Simulation summary

| Crystal | Symmetry | Case | Theory | Near-Fermi-level density of states (DOS, window half-width ≈ 0.4 eV) [states/eV per atom] |
|---|---|---|---|---|
| AsSc5Se4 | No. 71 | neutral As on the Se site (As(Se)) (site 1 of 2), 30 atoms/cell | r²SCAN+SOC | 0.527 |